At the DFT-LDA level, the (010) Si₂CGe surface [C2/m] (7.0 Å film) shows a workfunction of 4.9 eV.